At the B3LYP-D4/C-PCM level, the third transition state in the aqueous cleavage of the W-N bond of WO2(OH)-NHWO2OH (a cluster model of the oxidised surface of a nitride of W) by HO2⁻ (keeping its O-O bond) (3 further explicit waters, etchant at 1 mol/L, a path on which the metal first binds the new group; at this point: H transfer) shows a distance between the central W and the leaving N of 2.235 Å and an imaginary frequency magnitude of 195 cm^-1.